First-principles data

Crystal; Space group; Case; Theory; Remark; Ionization potential [eV]
CdPo(110) surface; F4̄3m; 11.8 Å thick layer; GGA-PBEsol; -; 4.8
Sn2GeSi; Ama2; (010) surface, 12.1 Å film, hydrogen-capped; optB88-vdW; -; 4.5
BaVAsO₆(112̄0) surface; P312; 7.5 Å thick layer; HLE16; -; 8.6
WMoTe4; Cmm2; sheet, 1 layer; r²SCAN; -; 4.9
Ga₄AlN₂P₃(112̄0) surface; R3m; 7.2 Å thick layer; GGA-PBEsol; -; 5.4
TaWO₄(100) surface; Pmn2₁; 5.5 Å thick layer; HSE12s+SOC; -; 4.5
CaTl₂Br₄(001) surface; C2/m; 15.8 Å thick layer; GAM; -; 6.0
ordered Sn₀.₄Ge₀.₆Te(010) surface; Cm; 6.4 Å thick layer; HSE; -; 4.7
InAlPAs; Pmn21; (100) surface, 6.1 Å film; WC; -; 5.4
epsilon-In₂S₃(112̄0) surface; -; 6.6 Å thick layer; HSE12s; -; 6.9
VSe₂; -; 2D form; r²SCAN+rVV10; -; 6.0
Na₂PtS₂(010) surface; Immm; 6.6 Å thick layer; rev-vdW-DF2; -; 4.7
CdSnS2; P63mc; (11-20) surface, 4.0 Å film; HSE; -; 5.7
GaSF; -; 2D form; HISS; doubtful; 8.3
UO₂F₂; R3̄m; 2D form, layer count 1; SOGGA; -; 8.7
SnPt2Se6; P-31m; sheet, 2 layers; DFT-LDA; -; 5.8
ordered MoSe₁.₆Te₀.₄; -; 2D form; DFT-LDA; -; 5.3
MgCd₂S₃(010) surface; Cmc2₁; 7.1 Å thick layer; r²SCAN; -; 6.4
SrNiTeO₆(112̄0) surface; P312; 10.0 Å thick layer; r²SCAN; doubtful: the cells may be in different spin or electronic states, so their differences needn't come from the stated change; 6.3
TlCO2H; Pnna; (001) surface, 8.7 Å film; HSE; -; 7.0
PtSnSe(100) surface; Pca2₁; 6.3 Å thick layer; HSEsol+SOC; -; 4.7
InSbS₄; P2/m; 2D form, 2-layer slab; HSE; -; 7.0
WAlO4; P21/c; (001) surface, 10.0 Å film; HISS; -; 4.8
CdZn₃S₂Te₂(112̄0) surface; P3m1; 10.3 Å thick layer; HSE; -; 5.8
CsLiCu2Br4; I222; (100) surface, 9.8 Å film; MS0; -; 5.4
Ga2SeS; R3m; sheet, 1 layer; r²SCAN+D3(BJ); doubtful; 6.2
La2Se3; R-3c; (0001) surface, 9.8 Å film; MS0; -; 7.0
MnIrCl6; C2; sheet, 1 layer; rev-vdW-DF2; -; 6.3
PdZnF₆(112̄0) surface; R3̄; 12.5 Å thick layer; r²SCAN+D3(BJ); -; 8.9
GaAl₂N₃(100) surface; C2/m; 6.2 Å thick layer; HSEsol; -; 5.3
SrCaNF; R3m; (11-20) surface, 5.4 Å film; GGA-PBEsol; -; 2.6
Nb₂Sn₃S₇Se₃; Cm; 2D form, 2-layer slab; DFT-LDA; -; 5.8